{"formula": "TlVO3", "sg": "Pbcm", "xc": "r2SCAN", "ρ_calc [g/cm³]": 6.05, "energy above the convex hull of competing phases [meV per atom]": 2, "atomisation energy per atom [eV/atom]": 5.16, "observed": "density 6.09 g/cm³ (290 K)"}
{"formula": "Ti3Re2AlB4", "sg": "P63/mmc", "xc": "r2SCAN", "calculated VBM–CBM gap [eV]": 0.00}
{"formula": "BaThS4", "sg": "P21", "xc": "rev-vdW-DF2", "E_form [eV/atom]": -1.87}
{"formula": "TaIr7 (10-11) surface", "sg": "P-6m2, hexagonal", "xc": "r2SCAN", "surface energy per unit area [J m-2]": 2.94}
{"formula": "Ni2PtSe4", "sg": "R-3m, rhombohedral", "xc": "r2SCAN", "E_form [eV/atom]": -0.31}
{"formula": "Ca3IrO6", "sg": "R-3, rhombohedral", "xc": "r2SCAN", "E_form [eV/atom]": -2.36}
{"formula": "MgHf2N3", "sg": "Immm", "case": "(150) surface", "xc": "r2SCAN", "WF [eV]": 2.20}
{"formula": "NaBi3O8", "sg": "C2/m, monoclinic", "xc": "HSE06 with spin-orbit coupling", "minimum direct gap minus fundamental gap from HSE06 with spin-orbit coupling [eV]": 0.00, "HSE06 energy gap without minus with spin-orbit interaction [eV]": -0.04}